First-principles data

Crystal, Symmetry, System, Method, Result
ZnBeS2, I-42d, temperature: 300, hybrid DFT (HSE06), phonon thermal conductivity along c at 300 K from Boltzmann transport calculations with the HSE06 hybrid functional 20.92 W/m·K
Pd3SnO8, "Pmn2_1, no. 31", -, DFT (r2SCAN), "κ_lat along the a axis at 300 K from the phonon Boltzmann equation in r2SCAN 56.34 W/m·K; phonon thermal conductivity along b at 300 K from r²SCAN Boltzmann transport calculations 21.74 W/m·K; c-axis lattice thermal conductivity at 300 K from the Boltzmann transport equation with r2SCAN 29.42 W/m·K; phonon MFP at 50% of cumulative κ_L at 300 K from the Boltzmann transport equation with r2SCAN 72.8 nm; lattice contribution to the thermal conductivity at 300 K (directional average, single isotope per element, r2SCAN + BTE) 37.99 W/m·K; Γ_4ph/Γ_total of heat-carrying phonons at 300 K (r2SCAN, BTE) 4.1 %"
Li2Sr5Ca10Si4S18, "P3m1, no. 156", -, r2SCAN+rVV10, volume per atom 23.2 Å³/atom
Pt2TiO6, "P2_12_12, no. 18", -, "r2SCAN+U, at 300 K with vibrations", "finite-temperature volume V at 300 K (r²SCAN+U, vibrations included) 10.79 Å³/atom"